| Compound | Space group | System | Functional | Remark | Result |
|---|---|---|---|---|---|
| pristine β-Si3N4(0001) | - | Cl atom (bonded to Al) of intact adsorbed AlCl3, surface coverage 0.67 nm⁻² | r2SCAN ΔSCF on r2SCAN+rVV10 geometries | not checked against measurements; the surface is metastable, as it has a lower form; at best metastable, as a reacted form is lower | Cl 2p3/2 BE shift (reference: Cl attached to Al in AlCl3 vapor) -0.97 eV; initial-state contribution to the Cl 2p3/2 core-level shift relative to Cl bonded to Al in gas-phase AlCl3 0.16 eV; final-state effect on the Cl 2p3/2 core-electron binding energy shift from Cl bonded to Al in gaseous AlCl3 -1.13 eV |
| a-InGaZnO4 (cooling rate 3 K/ps) | - | In atom (bonded to 6 O at 2.07 to 2.30 Å), no defects, quench #7 | HSE06 on r2SCAN geometries | such values missed their lab check, which had only other elements; a learned potential made the glass | nuclear quadrupole interaction constant C_Q(¹¹⁵In) -162 MHz |
| PtAl | P213 | Al on Pt's site | PBEsol + dilute-defect thermodynamics | not checked against measurements | E_f^eff (300 °C, stoichiometric) 2.29 eV; apparent defect formation energy at 300 °C, 0.2 at.% excess Al 0.00 eV; apparent defect formation energy at 300 °C, 0.2 at.% excess Pt 3.85 eV |
| gas-phase dissociation FeCp(OH) → FeCp + OH | - | - | PBE0-D3(BJ)//ωB97X-D3(BJ) | not checked against measurements; a ground state's spin is unsure | dissociation energy at 0 K 4.37 eV |
| NaCl | Fm-3m | (110) surface, 15.8 Å slab, relaxed in the 1×1 cell, cut between atomic planes 1.98 Å apart, with Na and Cl outermost on both sides, for the outermost Cl atom | r²SCAN | - | outward relaxation relative to the bulk-terminated position 0.00 Å; in-plane shift Δr∥ from the bulk lattice site 0.00 Å; net Bader charge -0.88 e; shortest chlorine-sodium distance 2.744 Å |
| one Sc atom on free-standing graphene with a divacancy whose 4 rim atoms are replaced by O | - | - | RPBE on r2SCAN+rVV10 geometries | the same calculation in r2SCAN+rVV10 missed its lab check | adsorption energy at the most stable site, relative to the isolated atom (positive = bound) 3.77 eV; transition-state energy for penetration relative to the free atom -2.70 eV; energy at the most stable site relative to an adatom on the pristine sheet -2.91 eV; ETS for penetration vs. adatom on the pristine sheet -1.84 eV |
| capacitor stack at 0 V (film: wurtzite Al0.67Sc0.33N (0001), both electrodes: Hf (0001)) | - | 8 cation planes thick, ordered alloy with zigzag chains of the rarer cation, hcp Hf strained to fit the film, single domain, at the interface that the polarization points away from | r2SCAN+rVV10 | not checked against measurements; an interface reacted | density of atomic contacts across the interface between film-side Sc and electrode-side Hf 10.9 per nm²; closest Sc(film)···Hf(electrode) contact 3.00 Å; average length of interfacial contacts between Sc atoms of the film and Hf atoms of the electrode 3.02 Å |
| a free-standing (101) film of 8 cation layers cut from polar orthorhombic (Pca21) Hf0.5Zr0.5O2 | - | polar axis c, Hf and Zr in alternate planes, with 1 × (O replaced by N on the positive face and H⁺ added on the negative face) per 37 Å² cell | HSE06 on r2SCAN+rVV10 geometries | not checked against measurements; sensitive to the arrangement of H | vacuum level difference between the polar faces (positive minus negative) 0.46 eV; change in ionization potential relative to the bare film (from the bulk VBM, averaged over both surfaces) -0.45 eV |
| fluorite-type NiSi2 | - | point defect Re_Ni | RPBE | not checked against measurements | one third of the trace of the isotropic elastic dipole tensor, Tr(P)/3 (positive if the defect expands the lattice) 3.8 eV |
| thermal ALD of TiAl on Al-terminated γ-TiAl(110) from TiBr4, then Al(CH3)2Cl, then H2 | - | doses: 10 Pa for 2 s then 100 Pa for 10 s then 100 Pa for 10 s, with 5 s purges | a mean-field microkinetic model on RPBE//rev-vdW-DF2 (worse than guessing on published processes) | this model missed its lab check; saturation is unsure, as dense layers rebuild the surface; etching; that may be false, as this functional puts deposition too far uphill; the amount may depend on the film's assumed reach; etching may be this functional's error | net Al loading per cycle at T = 200 °C -4.3 atoms/nm²; net Ti loading per cycle at T = 200 °C -4.3 atoms/nm² |
| SiOCH model surface of methylated a-SiO2 (2.8 Si-CH3/nm², 1.4 OH/nm²) | - | reaction O-H* + RuCp2 → O-Ru(C5H5)* + CpH (RuCp2 = bis(cyclopentadienyl)ruthenium), lateral cell area: 1.45 nm² | HSE06-D3(BJ)//r2SCAN+rVV10 | not checked against measurements; one patch of a glass that a learned potential made; the slab may have a lower form | reaction energy before product desorption, relative to the separated reactants 0.63 eV; overall energy change of reaction from isolated reactants to isolated products 2.07 eV; ΔE_des (gaseous product) 1.45 eV |
| AlMe2Cl adsorbed on fluorinated bixbyite In2O3(111), with 3.4 bridging F per nm² | - | coverage 0.56 per nm², intact | r2SCAN+rVV10 | not checked against measurements; counts from the monomer, though the vapour can be largely dimers; at best metastable, as a reacted form is lower in r2SCAN+rVV10 | adsorption energy (negative if bound) -2.45 eV |